Simulation summary

r²SCAN+rVV10 predicts that Fm-3m Ir(110) on Pnma LaAsTe(001) (remark: this method failed a lab check: work of separation) has a work of separation W_sep of 2.71 J/m2.

r²SCAN+rVV10 gives R-3m KTbS2(10-14) on F-43m CdSe(110) a work of separation W_sep of 0.52 J/m2, a shortest interatomic distance across the interface of 2.60 angstrom and an interface dipole (ID) of -1.14 eV.

r²SCAN+rVV10 gives the tetragonal MnGa (101)/tetragonal MnO2 (100) interface (remark: this method failed a lab check: work of separation) a work of separation W_sep of 2.53 J/m2.

r²SCAN+rVV10 predicts that the Sb (0001)/Sn-ended Ti2SnC (0001) (211 MAX structure) interface has a work of separation W_sep of 0.64 J/m2, a contact angle θ of 0 degrees and a film–substrate separation of 2.90 angstrom.

r²SCAN+rVV10 gives the hexagonal CuI (11-20)/cubic LiCl (100) interface a work of separation W_sep of 0.18 J/m2, a shortest interatomic distance across the interface of 3.29 angstrom and an interface dipole (ID) of -0.12 eV.

r²SCAN+rVV10 gives the rhombohedral Bi2Te2S (0001)/cubic GaP (110) interface a work of separation W_sep of 0.28 J/m2, a shortest interatomic distance across the interface of 3.24 angstrom and an interface dipole (ID) of -0.33 eV.

r²SCAN+rVV10 gives the orthorhombic Sr2Nb2O7 (010)/orthorhombic FeSe2 (101) interface a work of separation W_sep of 0.38 J/m2, a shortest interatomic distance across the interface of 3.05 angstrom and an interface dipole (ID) of 0.03 eV.

r²SCAN+rVV10 gives the trigonal Pr2O3 (0001)/cubic Mg2Ge (111) interface a work of separation W_sep of 1.04 J/m2, a shortest interatomic distance across the interface of 2.00 angstrom and an interface dipole (ID) of -0.15 eV.

r²SCAN+rVV10 predicts that Cmce BaSiN2(010) on I-42d CuBSe2(101) has a work of separation W_sep of 0.43 J/m2, a shortest interatomic distance across the interface of 3.32 angstrom and an interface dipole (ID) of -2.39 eV.

r²SCAN+rVV10 gives the monoclinic ZrO2 (11-1)/monoclinic TaON (11-1) interface a work of separation W_sep of 2.83 J/m2, a shortest interatomic distance across the interface of 2.01 angstrom and an interface dipole (ID) of -0.44 eV.

r²SCAN+rVV10 gives the tetragonal FePt (101)/orthorhombic Te2SO7 (110) interface (remark: this method failed a lab check: work of separation) a work of separation W_sep of 1.10 J/m2.

r²SCAN+rVV10 predicts that P6/mmm LaZn5(0001) on P63/mmc Ti2GaC(0001) has a work of separation W_sep of 4.23 J/m2, a shortest interatomic distance across the interface of 2.69 angstrom and a Φ(film) − Φ(substrate) of -0.03 eV.

r²SCAN+rVV10 predicts that the orthorhombic HfSi2 (010)/monoclinic Sc2Si2O7 (110) interface (remark: this method failed a lab check: work of separation) has a work of separation W_sep of 1.45 J/m2.

r²SCAN+rVV10 predicts that Fm-3m MgO(100) on P-3m1 CaMg2Sb2(10-11) has a work of separation W_sep of 0.49 J/m2, a shortest interatomic distance across the interface of 2.01 angstrom and an interface dipole (ID) of -0.47 eV.

r²SCAN+rVV10 gives the Ag (111)/Ta2B (101) (CuAl2 structure) interface a work of separation W_sep of 2.72 J/m2, a work of adhesion (capped at twice the metal surface energy) of 2.48 J/m2, a contact angle θ of 0 degrees and a film–substrate separation of 2.15 angstrom.

r²SCAN+rVV10 predicts that the Os (0001)/TaN (10−11) (ε-TaN structure) interface has a work of separation W_sep of 3.95 J/m2, a work of adhesion (capped at twice the metal surface energy) of 3.95 J/m2, a contact angle θ of 85 degrees and a film–substrate separation of 1.73 angstrom.

r²SCAN+rVV10 gives the hexagonal V2AlC (0001)/pyrite CuS2 (100) interface a work of separation W_sep of 4.83 J/m2, a shortest interatomic distance across the interface of 2.24 angstrom and a Φ(film) − Φ(substrate) of -0.40 eV.

r²SCAN+rVV10 gives the 3C-Ag (111)/TiO2 (100) (P42/mnm) interface (remark: this method failed a lab check: work of separation) a work of separation W_sep of 0.58 J/m2.

r²SCAN+rVV10 predicts that the wurtzite-derived Mg2PN3 (100)/chalcopyrite CuAlTe2 (110) interface has a work of separation W_sep of 0.66 J/m2, a shortest interatomic distance across the interface of 1.87 angstrom and an interface dipole (ID) of -1.85 eV.

r²SCAN+rVV10 predicts that P4/mmm MnAl(001) on Cm ScAl3N4(010) [wurtzite (11-20)] (remark: this method failed a lab check: work of separation) has a work of separation W_sep of 1.86 J/m2.

r²SCAN+rVV10 predicts that the trigonal Hf2N2S (0001)/cubic PbS (100) interface has a work of separation W_sep of 0.62 J/m2, a shortest interatomic distance across the interface of 2.55 angstrom and an interface dipole (ID) of 1.04 eV.

r²SCAN+rVV10 gives the B32 LiGa (100)/half-Heusler YPtSb (100) interface (remark: this method failed a lab check: work of separation) a work of separation W_sep of 1.62 J/m2.

r²SCAN+rVV10 predicts that the orthorhombic CsS (011)/trigonal CaMg2Sb2 (0001) interface has a work of separation W_sep of 0.30 J/m2, a shortest interatomic distance across the interface of 2.68 angstrom and an interface dipole (ID) of -1.88 eV.

r²SCAN+rVV10 gives the InSe (0001) (P63/mmc)/hexagonal CdS (10-10) interface a work of separation W_sep of 0.33 J/m2, a shortest interatomic distance across the interface of 3.04 angstrom and an interface dipole (ID) of -0.69 eV.